First-principles data

Crystal & Case & Method & Remark & Passivation reaction energy (negative if exothermic) exchanging atoms with H2 molecules and Cl2 molecules (Fermi level at mid-gap of Si) [eV] & Passivation reaction energy (negative if exothermic) from HCl (Fermi level at mid-gap of Si) [eV] \\
\hline
regular Si-Si bond with added H and Cl near the interface of Si4O5N2 on Si(001) & 1.0 Å deep in Si, measured from interface 1 & DFT-r2SCAN & one site in one model; the defect moves or rebonds away from this site; not checked against measurements & -1.33 & -0.36 \\